Computed values

hafnium gallium nitride (Hf<sub>2</sub>GaN) in R3m, neutral Ga<sub>Hf</sub> (site 1 of 2), pure-element reservoirs, 28-atom supercell
functional: vdW-DF2
remark: doubtful: it includes the strain energy of another functional's geometry
defect formation energy: 2.6 eV